DFT results

amorphous Al₀.₆₉Hf₀.₃₁OxNy (N/(N+O) = 0.06) by r2SCAN (remark: a learned potential made the glass) → static dielectric constant 11.380